At the DFT (r2SCAN) level, rhombohedral Ta2Mo3 (space group No. 166) (remark: without LO-TO splitting) shows an ω_max(Γ) of 244 cm⁻¹.
According to DFT (r2SCAN), monoclinic Ca4Ni3PtGa2 (space group No. 8) has a heat of formation of -0.51 eV atom⁻¹.